Simulation summary

When a metal with a share of the trapped electrons at an O vacancy holding one H (charge -1; with two electrons trapped on metals) in InGaZnO4 with an amorphous structure is calculated with LAK on r²SCAN geometries (remark: such values missed their lab check; a learned potential made the glass; some sites may ionize in a larger cell; some sites include a lasting rearrangement of the glass; most sites are probably less stable than at charge +1), the absolute ⁶⁷Zn C_Q (mean of 19 sites where that metal is Zn) is 22.3 MHz, the smallest absolute ⁶⁷Zn quadrupole coupling constant C_Q among 19 sites occupied by Zn is 9.7 MHz, the highest absolute value of C_Q(⁶⁷Zn) across 19 Zn-occupied sites is 49.1 MHz, the ⁶⁷Zn C_Q magnitude std. dev. (1σ, 19 Zn sites) is 10.4 MHz, the size of the quadrupole coupling C_Q of ⁶⁷Zn (mean over the 3 sites where it's bonded to 2 O and 1 H) is 30.3 MHz and the size of the quadrupole coupling C_Q of ⁶⁷Zn (mean over the 12 sites where it's bonded to 3 O) is 20.6 MHz.
When the metal atom (of those within 4 Å) whose 1s level changes most at an O vacancy (charge +2) in amorphous phase of In-Ga-Zn-O with 1:3:2 cation stoichiometry is calculated with HSE06 on r²SCAN geometries (remark: such values missed their lab check; a learned potential made the glass; most sites include a lasting rearrangement of the glass), the absolute ⁶⁷Zn C_Q (mean of 9 sites where that metal is Zn) is 35.0 MHz, the smallest absolute ⁶⁷Zn quadrupole coupling constant C_Q among 9 sites occupied by Zn is 8.9 MHz, the highest absolute value of C_Q(⁶⁷Zn) across 9 Zn-occupied sites is 53.9 MHz, the ⁶⁷Zn C_Q magnitude std. dev. (1σ, 9 Zn sites) is 16.9 MHz, the size of the quadrupole coupling C_Q of ⁶⁷Zn (mean over the 3 sites where it's bonded to 3 O) is 52.2 MHz and the size of the quadrupole coupling C_Q of ⁶⁷Zn (mean over the 4 sites where it's bonded to 4 O) is 21.3 MHz.
When a metal with a share of the trapped electrons at interstitial H (charge -1; with two electrons trapped on metals) in amorphous Ga-Zn-O with Ga:Zn = 1:5 is calculated with HSE06 on r²SCAN geometries (remark: such values missed their lab check; a learned potential made the glass; some sites may ionize in a larger cell; most sites include a lasting rearrangement of the glass; most sites are probably less stable than at charge +1), the absolute ⁶⁷Zn C_Q (mean of 12 sites where that metal is Zn) is 28.1 MHz, the smallest absolute ⁶⁷Zn quadrupole coupling constant C_Q among 12 sites occupied by Zn is 17.4 MHz, the highest absolute value of C_Q(⁶⁷Zn) across 12 Zn-occupied sites is 40.4 MHz, the ⁶⁷Zn C_Q magnitude std. dev. (1σ, 12 Zn sites) is 9.3 MHz, the size of the quadrupole coupling C_Q of ⁶⁷Zn (mean over the 3 sites where it's bonded to 2 O) is 40.2 MHz and the size of the quadrupole coupling C_Q of ⁶⁷Zn (mean over the 9 sites where it's bonded to 3 O) is 24.1 MHz.
We ran LAK on r²SCAN geometries on the nearest metal to an H on metal at an O vacancy holding one H (charge +1) in amorphous In-Zn-O with In:Zn = 1:3 (remark: such values missed their lab check; a learned potential made the glass; some sites aren't minima in HSE06; some sites include a lasting rearrangement of the glass) and found that its absolute ⁶⁷Zn C_Q (mean of 12 sites where that metal is Zn) is 18.3 MHz, its smallest absolute ⁶⁷Zn quadrupole coupling constant C_Q among 12 sites occupied by Zn is 9.5 MHz, its highest absolute value of C_Q(⁶⁷Zn) across 12 Zn-occupied sites is 39.3 MHz and its ⁶⁷Zn C_Q magnitude std. dev. (1σ, 12 Zn sites) is 7.8 MHz.